Calculated properties

Q: What does r2SCAN+rVV10 give for ordered Sn0.75Ge0.25S2 (P-4)?
A: The magnetic moment is 0.0 μB per atom.

Measurements on Ag2S (P21/c) find a formation enthalpy of -32.6 kJ/mol, or -0.113 eV/atom.
Q: What does HSEsol give for Ag2S (Cmcm)?
A: The formation energy is -0.1 eV per atom.

Task: estimate the r2SCAN+rVV10 result for Mg10GeTe12 (P3).
Answer: volume 34 Å³ per atom

Task: estimate the r2SCAN+U result for FeVSi2O6 (P2_1/c).
Answer: volume 11 Å³ per atom

Task: estimate the r²SCAN result for Sc2Ir3Bi (P4/nmm).
Answer: bulk modulus 51 GPa

Task: estimate the HSEsol result for RbKNaTlF6 (P-1).
Answer: computed least direct gap 5.76 eV, computed band gap with spin-orbit coupling 5.63 eV, density 4.43 g/cm³ and energy above competing phases 37 meV/atom

Task: estimate the r²SCAN result for WMn2Pt5 (Cmmm).
Answer: shear modulus 103 GPa and Young's modulus 268 GPa

Q: What does HSE06 give for CaAlSnN3 (Pmc2_1)?
A: The formation energy is -0.8 eV per atom.

Experiment gives TiGe (orthorhombic, Pmm2) a density of 5.86 g/cm³.
Task: estimate the r²SCAN result for TiGe (Pnma).
Answer: density 6.26 g/cm³, energy above competing phases 39 meV/atom, cohesive energy 4.90 eV/atom and states at Fermi level 0.32 per eV per atom

Task: estimate the HSE06 result for Mg5Sc2O8 (Immm).
Answer: computed band gap 5.8 eV

Q: What does r²SCAN give for the (101) surface of Lu2Sc3O7 (C2/m)?
A: The surface energy is 1.4 J/m².

Q: What does r²SCAN give for BiAs3O6 (P-1)?
A: The computed least direct gap is 3.75 eV.